Calculated properties

crystal & case & method & remark & trap level E$_{t}$ − E$_{v}$ (0/-1) [eV] & trap depth E$_{c}$ − E$_{t}$ (0/-1) [eV] \\
\hline
weberite calcium pyroantimonate & point defect Si$_{\mathrm{Sb}}$, crystallographic site 4d, (x, y, z) = (0.25, 0.25, 0.75) & r2SCAN with HSE06 band edges & further charges may be stable & 1.41 & 2.38 \\